According to PBEsol, the (11-20) surface of SrCuSb in P63/mmc (4.5 Å film) has an electron affinity of 2.81 eV.

According to TPSS, the (110) surface of MgSnN2 in I-42d (3.4 Å film) has an electron affinity of 3.97 eV.

At the HSE12 level, the (100) surface of TiSiO4 in P-421m (6.6 Å film) shows an electron affinity of 4.67 eV.

At the r2SCAN level, the (100) surface of GaAl4N5 in I-4 (3.5 Å film) shows an electron affinity of 4.73 eV.

According to LDA, an atomically thin sheet of PbGeI4 in C2/m (3-layer) has an electron affinity of 4.28 eV.

According to r2SCAN, the (10-10) surface of wurtzite BP in P63mc (13.8 Å film) has an electron affinity of 4.42 eV.

According to TPSS, the (100) surface of CsClF2 in C2/m (12.5 Å film) has an electron affinity of 2.98 eV.

According to r2SCAN, an ordered In0.2Al0.8As0.6Sb0.4(010) slab in Cm (8.4 Å thick film) has an electron affinity of 4.03 eV.

At the HSEsol level, the (110) surface of thortveitite-type Sc2Ge2O7 in C2/m (15.4 Å film) shows an electron affinity of 2.61 eV.

According to PBEsol, the (100) surface of BeHg2Te3 in Cmc21 (13.1 Å film) has an electron affinity of 3.90 eV.

According to r2SCAN, the (110) surface of YSc2InN4 in Imma (9.2 Å film) has an electron affinity of 2.26 eV.

At the r2SCAN level, an ordered Sc0.5Al0.5N(101) slab in P4/nmm (11.5 Å thick film) shows an electron affinity of 2.66 eV.

According to PBEsol, an In4GaNAs4(100) slab in I-4 (9.1 Å thick film) has an electron affinity of 4.08 eV.

At the HSE12 level, a K2TiBr4I2(001) slab in C2/m (12.5 Å thick film) shows an electron affinity of 4.09 eV.

At the GAM level, a KZnP(11-20) slab in P63/mmc (8.1 Å thick film) shows an electron affinity of 2.36 eV.

According to PBEsol, an AcOH(10-10) slab in R-3m (7.2 Å thick film) has an electron affinity of 1.92 eV.